SevenNet-l3i5 (machine-learned potential) gives Ag2 Sr1 Zn2 (I4/mmm) (remark: doubtful: it relaxed to a cell whose proportions differ from the given one's by over 8%) a bulk modulus of 54 GPa. PBEsol predicts that C1 Hf3 N3 Ta1 (P3m1) has a bulk modulus of 284 GPa. SevenNet-0 (machine-learned potential) gives Co1 Ge2 Ir1 La1 (I4̄m2) a bulk modulus of 111 GPa. PBEsol predicts that Au1 Mg6 Zn1 (I4/mmm) has a bulk modulus of 48 GPa. HSE12 predicts that As4 Ca1 Mg5 (P3̄m1) has a bulk modulus of 57 GPa. rigid-ion Morse (force field) gives Ca1 Mg1 O4 Sr2 (Cmmm) a bulk modulus of 80 GPa. PET-OMat-S (machine-learned potential) gives Co3 Ge1 Ir1 Si3 (R3) a bulk modulus of 201 GPa. PET-MAD-S 1.6 (machine-learned potential) predicts that Li4NI (R-3m) has a bulk modulus of 37 GPa. PBEsol predicts that Ag1 Ca1 La1 Mg1 (F4̄3m) has a bulk modulus of 41 GPa. PBEsol gives Hf1 Nb1 Sn1 (I4/mmm) a bulk modulus of 138 GPa. PET-OMat-S (machine-learned potential) predicts that Cu1 In1 Sn1 (P4/nmm) has a bulk modulus of 57 GPa. PET-MAD-S 1.6 (machine-learned potential) predicts that Hf1 Mo1 N4 Zr2 (P6̄m2) has a bulk modulus of 234 GPa. LDA gives Mg3HgSe4 (P-43m) a bulk modulus of 52 GPa. PET-OMat-S (machine-learned potential) predicts that Al2 As1 Ga1 In1 Sb3 (Cm) has a bulk modulus of 48 GPa. PBEsol gives Al1 Cd1 Ir1 Ti1 (F4̄3m) a bulk modulus of 171 GPa. PET-OMAD-S (machine-learned potential) gives Al5P4Sb (R3m) a bulk modulus of 74 GPa.